First-principles data

1. vacancy-ordered double perovskite rubidium hafnium chloride in Fm-3m, neutral interstitial H (H_i), supercell size: 36 atoms: TASK net spin moment of the cell 1 μB, largest spin moment on one atom 0.311 μB
2. LaY3O6 in R3, neutral Li interstitial, 30-atom cell: OFR2 net spin moment of the cell 1 μB, largest spin moment on one atom 0.178 μB
3. Rb2MnBr4 in I4/mmm, Ba substituting for Rb, 1 in 8: TASK (remark: doubtful) net spin moment of the cell 0.000 μB, largest spin moment on one atom 4.493 μB
4. Lu2MnSe4 in I41/amd, Hf substituting for Lu, 1 in 8: optPBE-vdW (remark: doubtful: the moment doesn't fit the electron count, so bands are partly filled on this k-mesh) net spin moment of the cell 19.22 μB, largest spin moment on one atom 4.160 μB
5. hexagonal diamond Si in P63/mmc, F substituting for Si, 1 in 36: HSE06 (remark: doubtful) net spin moment of the cell 0.251 μB, largest spin moment on one atom 0.025 μB
6. Na2CoSnO4 in P2/m, Pb substituting for Sn, 1 in 4: r2SCAN net spin moment of the cell 12 μB, largest spin moment on one atom 2.639 μB
7. ordered CdS0.5Te0.5 in Cm, neutral Cd vacancy (V_Cd) (site 2 of 4), supercell size: 32 atoms: PBEsol (remark: doubtful) net spin moment of the cell 0.129 μB, largest spin moment on one atom 0.017 μB
8. calcium orthostannate (Ca2SnO4) in Pbam, As substituting for O (As_O) (4-fold site), 1 of 16 replaced: AM05 net spin moment of the cell 1 μB, largest spin moment on one atom 0.638 μB
9. β-silicon nitride in P6_3/m, Rh substituting for Si (Rh_Si), 1 of 18 replaced: r2SCAN net spin moment of the cell 1 μB, largest spin moment on one atom 0.436 μB
10. MgCd5Te6 in P2, In substituting for Cd (In_Cd) (site 3 of 3), 1 of 10 replaced: HSE06 (remark: doubtful) net spin moment of the cell 0.000 μB, largest spin moment on one atom 0.000 μB
11. TiMnPtAl in F-43m, Ag substituting for Pt (Ag_Pt), 1 of 8 replaced: LDA (remark: doubtful) net spin moment of the cell 0.317 μB, largest spin moment on one atom 0.043 μB
12. wolframite-type indium tantalate, Co substituting for Ta (Co_Ta), 1 of 4 replaced: r2SCAN+rVV10 net spin moment of the cell 2 μB, largest spin moment on one atom 0.894 μB
13. MnGa2S2Se2 in P1, neutral Se-on-S antisite (site 1 of 2), 35-atom cell: PBEsol net spin moment of the cell 25 μB, largest spin moment on one atom 4.100 μB
14. Cd2ZnS2Te in P3m1, In substituting for Cd (In_Cd) (site 4 of 4), 6.25% In doping: vdW-DF-cx (remark: doubtful: the moment doesn't fit the electron count, so bands are partly filled on this k-mesh) net spin moment of the cell 0.612 μB, largest spin moment on one atom 0.170 μB
15. alpha-lead monoxide in P4/nmm, Ag substituting for Pb (Ag_Pb), 6.25% Ag doping: r2SCAN net spin moment of the cell 1 μB, largest spin moment on one atom 0.405 μB
16. NaLa2TaO6 in R3, neutral Na-on-La antisite (site 1 of 2), 30-atom cell: LDA net spin moment of the cell 2.002 μB
17. Pb8S3Se4Te in P4/mmm, Cl substituting for Se (Cl_Se) (site 2 of 2), 1 of 8 replaced: LDA (remark: doubtful) net spin moment of the cell 0.000 μB, largest spin moment on one atom 0.000 μB
18. YGaAl2N4 in Pm, Pb substituting for Ga (Pb_Ga), 1 of 4 replaced: LDA net spin moment of the cell 0.925 μB, largest spin moment on one atom 0.147 μB
19. Ag3Mn3VSe8 in R-3m, neutral Se vacancy (6-fold site), 30-atom cell: HSE06 net spin moment of the cell 28 μB, largest spin moment on one atom 4.360 μB
20. CaMgSbI, Ag substituting for Ca in a sheet, 1 in 8: LDA (remark: doubtful) net spin moment of the cell 0.031 μB, largest spin moment on one atom 0.002 μB
21. Mg3V2O8 in Cmce, Sn substituting for V, 1 in 4: r2SCAN+rVV10 net spin moment of the cell 1 μB, largest spin moment on one atom 0.360 μB
22. rocksalt potassium hydride, neutral K vacancy (V_K), supercell size: 32 atoms: r2SCAN net spin moment of the cell 0.999 μB, largest spin moment on one atom 0.052 μB
23. Nb6Mn3O11 in P-3m1, neutral Nb vacancy (V_Nb), supercell size: 40 atoms: r2SCAN (remark: not the ground state) net spin moment of the cell 29 μB, largest spin moment on one atom 4.353 μB
24. Te4O9 in R-3, Sb substituting for Te (Sb_Te) (6-fold site), 1 of 8 replaced: r2SCAN+D3(BJ) (remark: doubtful) net spin moment of the cell 0.999 μB
25. CrN2 in P-6m2, neutral N interstitial, 36-atom cell: LDA (remark: doubtful: the moment doesn't fit the electron count, so bands are partly filled on this k-mesh) net spin moment of the cell 0.849 μB, largest spin moment on one atom 0.215 μB
26. Ba3V2O8 in R-3m, Zr substituting for Ba (6-fold site), 8.33% Zr: LC-ωPBE net spin moment of the cell 2 μB
27. calcium monophosphide (CaP) in P-62m, Pb substituting for P (Pb_P) (site 1 of 2), 1 of 18 replaced: mBEEF (remark: doubtful) net spin moment of the cell 0.500 μB, largest spin moment on one atom 0.099 μB
28. palmierite-type Ba3Nb2O8 in R-3m, Au substituting for Nb (Au_Nb), 1 of 4 replaced: BEEF-vdW net spin moment of the cell 2 μB, largest spin moment on one atom 0.566 μB
29. ordered Cd0.5Zn0.5O in I-42d, neutral Zn vacancy (V_Zn), supercell size: 32 atoms: r2SCAN net spin moment of the cell 1.922 μB, largest spin moment on one atom 0.341 μB
30. hexagonal K3Bi in P63/mmc, Te substituting for Bi, 1 in 6: HSE06 (remark: doubtful) net spin moment of the cell 0.999 μB
31. CdCN2 in R-3m, Au substituting for Cd, 1 in 8: r2SCAN+D3(BJ) net spin moment of the cell 1 μB, largest spin moment on one atom 0.421 μB
32. ordered Si0.5Ge0.5 in P6_3mc, Mn substituting for Si (Mn_Si) (site 1 of 3), 1 of 18 replaced: TASK (remark: doubtful: the moment doesn't fit the electron count, so bands are partly filled on this k-mesh) net spin moment of the cell 3.447 μB, largest spin moment on one atom 3.893 μB